Calculated properties

Q: What does optB88-vdW//r2SCAN+rVV10 give for tetrakis(dimethylamido)hafnium adsorbed on a full inhibitor layer of FC6H4NH2 (bound by FC6H4NH2 + OH* → C6H5NF* + H2O; 3.3 per nm²), less one molecule per cell, on amorphous HfO2 with 6.7 OH/nm² (1.19 nm² periodic slab model) (remark: not checked against measurements; one patch of a glass that a learned potential made)?
A: The ΔE_ads for the molecularly adsorbed state (negative = stable) is -1.42 eV.

Task: estimate the HSE06-D3(BJ)//r2SCAN+rVV10 result for H2 adsorbed on amorphous Al2O3 with 7.2 OH per nm², carrying the product of Ru(chd)(CO)3 → Ru(chd)(CO)2* + CO (1.11 nm² cell) (remark: not checked against measurements; one patch of a glass that a learned potential made; the slab has a lower form).
Answer: ΔE_ads for the molecularly adsorbed state (negative = stable) -0.12 eV